First-principles data

When Pb₂SnHgTe₄ in No. 10 is calculated with PBEsol, the ΔH_f is -0.25 eV per atom. We ran PBEsol on Pb₄SnS₄Te in No. 107 (uniaxial strain ∥ [100]: +1%) and found that its cell volume per atom is 27.8 Å³/atom.